Relaxed structures from a DFT study of the aqueous cleavage of the Si-O bond of SiF3-OSi(OH)3 (a cluster model of SiO2) by OH⁻; 6 further explicit waters

They can include metastable forms and fragments. Learned potentials proposed many of the starting structures.

The reactants' complex (3 F, 16 H, 11 O and 2 Si atoms, charge -1, singlet), relaxed in B3LYP-D4 in a continuum of water:
32
pbc="F F F"
O -0.385 -1.213 0.218
Si 1.169 -1.079 -0.071
O 1.767 -2.031 -1.265
O 2.16 -1.366 1.202
O 1.488 0.509 -0.54
Si 1.456 1.713 -1.542
F 0.664 1.409 -2.886
F 2.916 2.153 -1.992
F 0.794 3.013 -0.915
O -1.596 1.144 0.782
O 0.393 2.183 2.466
O -1.137 -1.819 2.678
O -1.846 -1.024 -2.042
O 0.976 -0.336 3.455
O 0.266 -1.833 -3.532
O -2.477 1.712 -1.708
H -1.355 -1.129 -1.181
H 1.267 -2.022 -2.122
H 1.856 -1.009 2.071
H -0.931 1.617 1.329
H 0.654 1.32 2.866
H 1.168 2.466 1.958
H -0.898 -1.628 1.72
H -1.997 -1.393 2.815
H -2.073 -0.069 -2.07
H -1.16 0.273 0.581
H 0.149 -0.878 3.342
H 1.289 -0.496 4.358
H -0.573 -1.524 -3.094
H 0.042 -2.686 -3.934
H -2.113 1.65 -0.787
H -1.932 2.373 -2.159

The products' complex (3 F, 16 H, 11 O and 2 Si atoms, charge -1, singlet), relaxed in B3LYP-D4 in a continuum of water:
32
pbc="F F F"
O -1.524 -1.424 0.003
Si -1.892 -0.85 -1.486
O -1.38 0.694 -1.692
O -3.527 -0.953 -1.533
O -1.249 -1.749 -2.683
Si 2.292 1.147 -0.293
F 1.035 2.208 0.264
F 3.581 0.188 -0.832
F 3.297 2.449 -0.282
O 0.463 0.877 3.166
O -2.089 0.316 2.137
O 1.014 -2.203 0.427
O 1.417 -1.893 -2.357
O -1.691 2.386 0.346
O 1.447 0.78 -1.682
O 2.15 0.2 1.074
H -0.594 -1.736 0.182
H -1.591 1.353 -0.969
H -4 -0.458 -2.218
H 0.497 1.819 3.402
H -1.921 -0.362 1.446
H -1.219 0.447 2.571
H 1.498 -1.398 0.741
H 0.741 0.409 3.969
H 1.558 -0.925 -2.221
H 1.402 -2.236 -1.439
H -0.717 2.451 0.41
H -1.929 1.729 1.045
H 0.483 0.961 -1.684
H 1.525 0.518 1.766
H 1.18 -2.894 1.086
H -0.257 -1.852 -2.666

An intermediate (3 F, 16 H, 11 O and 2 Si atoms, charge -1, singlet), relaxed in B3LYP-D4 in a continuum of water:
32
pbc="F F F"
O 0.537 0.976 1.319
Si 1.114 1.35 -0.178
O 2.736 1.468 -0.223
O 0.606 2.854 -0.555
O 0.608 0.213 -1.226
Si -0.606 -0.835 -1.617
F -0.902 -1.062 -3.214
F -1.799 0.422 -1.652
F 0.503 -2.154 -1.711
O 4.227 -0.743 0.071
O -3.455 -0.405 0.912
O -2.112 2.947 -0.796
O 0.241 -1.64 1.822
O -1.434 -1.644 -0.428
O 2.297 -2.66 0.229
O -2.102 1.814 1.779
H -1.161 1.539 1.703
H 3.288 0.646 -0.12
H -0.366 3.001 -0.647
H 3.581 -1.492 0.104
H -2.21 -1.174 -0.029
H -2.994 0.388 1.29
H -2.165 2.079 -1.25
H -2.582 3.583 -1.356
H 1.043 -2.067 1.448
H 0.476 0.009 1.564
H 4.76 -0.905 -0.722
H -0.43 -1.775 1.115
H 1.684 -2.557 -0.534
H 2.55 -3.596 0.242
H -2.239 2.367 0.982
H -3.694 -0.947 1.679

An intermediate (3 F, 16 H, 11 O and 2 Si atoms, charge -1, singlet), relaxed in B3LYP-D4 in a continuum of water:
32
pbc="F F F"
O -0.217 2.41 -0.547
Si -0.235 0.766 -0.458
O -0.272 0.217 1.041
O -1.512 0.266 -1.383
O 1.089 0.217 -1.268
Si 2.276 -0.874 -1.435
F 3.074 -1.4 -0.114
F 2.47 -1.533 -2.912
F 3.485 0.236 -1.748
O -3.884 0.432 -0.098
O -1.054 -2.162 -2.533
O -2.584 0.398 2.296
O 1.808 3.365 1.055
O 1.852 0.99 2.422
O 0.205 -2.329 1.295
O 1.144 -2.338 -1.117
H 0.485 2.843 -0.001
H -3.521 0.473 0.826
H -2.414 0.338 -0.971
H -4.315 1.288 -0.24
H -1.314 -1.264 -2.204
H -0.918 -2.059 -3.487
H -1.675 0.361 1.867
H -2.605 1.238 2.779
H 1.944 2.537 1.584
H 2.621 3.47 0.539
H 2.575 0.406 2.147
H 1.045 0.649 1.931
H -0.633 -2.811 1.353
H -0.044 -1.347 1.265
H 0.333 -2.359 -1.719
H 0.792 -2.422 -0.164

An intermediate (3 F, 16 H, 11 O and 2 Si atoms, charge -1, singlet), relaxed in B3LYP-D4 in a continuum of water:
32
pbc="F F F"
O -0.928 -1.64 2.084
Si 0.414 -0.773 1.699
O 0.326 0.694 2.434
O 1.767 -1.476 2.321
O 0.527 -0.628 0.104
Si 1.402 -1.186 -1.25
F 2.426 -1.578 -2.548
F 0.351 -2.5 -1.563
F 2.385 -2.193 -0.259
O -0.619 2.051 -1.281
O 1.568 2.291 0.384
O -2.216 1.572 2.405
O -2.096 -2.079 -0.36
O -2.744 0.692 -0.117
O 2.716 0.235 -0.846
O 0.518 -0.09 -2.274
H 2.314 1.045 -0.398
H 1.213 1.87 1.195
H 2.269 -1.942 1.625
H -0.817 2.687 -1.984
H 0.775 2.37 -0.198
H -2.473 1.257 1.497
H -1.465 -1.903 1.3
H -2.314 2.535 2.375
H -1.277 -2.272 -0.865
H -2.732 -2.768 -0.605
H -2.023 1.178 -0.583
H -2.533 -0.258 -0.237
H 3.212 0.549 -1.619
H 0.829 -0.088 -3.188
H -0.588 1.087 2.483
H -0.185 1.263 -1.731

An intermediate (3 F, 16 H, 11 O and 2 Si atoms, charge -1, singlet), relaxed in B3LYP-D4 in a continuum of water:
32
pbc="F F F"
O -0.248 -0.529 2.758
Si 1.011 -0.151 1.74
O 1.229 1.437 2.073
O 2.315 -1.051 2.207
O 0.671 -0.43 0.205
Si 1.469 -1.048 -1.231
F 2.329 -1.59 -2.626
F 2.699 0.203 -1.067
F 2.506 -2.08 -0.26
O -0.736 2.048 -1.3
O -2.447 1.033 2.392
O 1.844 2.647 -0.282
O -2.103 -1.748 -0.589
O -2.593 0.701 -0.154
O 0.305 -2.378 -1.379
O 0.465 -0.015 -2.237
H -1.688 0.446 2.637
H 1.489 1.984 1.286
H 2.645 -1.575 1.446
H -1.078 2.587 -2.029
H -3.219 0.669 2.852
H -2.553 0.841 0.86
H -0.475 -1.466 2.85
H 2.224 1.813 -0.641
H -1.163 -1.979 -0.897
H -2.698 -2.107 -1.264
H -1.868 1.283 -0.595
H -2.37 -0.297 -0.35
H 0.594 -3.154 -0.88
H 0.761 -0.002 -3.156
H 0.93 2.647 -0.639
H -0.247 1.261 -1.731

An intermediate (3 F, 16 H, 11 O and 2 Si atoms, charge -1, singlet), relaxed in B3LYP-D4 in a continuum of water:
32
pbc="F F F"
O -1.827 -1.98 -0.125
Si -1.336 -0.579 0.536
O -2.49 0.568 0.567
O -0.818 -0.999 2.028
O -0.088 0.101 -0.332
Si -0.092 1.658 -1.766
F 1.037 0.656 -2.506
F 0.089 2.894 -2.885
F 1.166 2.292 -0.783
O -1.355 0.814 -2.586
O 0.462 0.93 3.313
O 2.41 1.335 1.454
O 2.214 -1.143 0.152
O -1.751 -1.805 -2.79
O -1.269 2.462 -0.769
O 1.223 -2.883 1.983
H -1.844 -2.01 -1.122
H 0.894 -3.731 1.648
H -0.39 -0.27 2.569
H -2.223 1.222 -2.463
H 1.18 1.142 2.658
H -0.062 1.743 3.389
H 2.53 0.428 1.101
H 1.963 1.788 0.709
H 2.749 -1.519 -0.562
H 1.969 -1.892 0.754
H -1.551 -0.825 -2.789
H -0.96 -2.228 -3.156
H -0.873 3.096 -0.155
H 0.801 -0.352 -0.256
H -2.183 1.404 0.105
H 0.423 -2.317 2.079
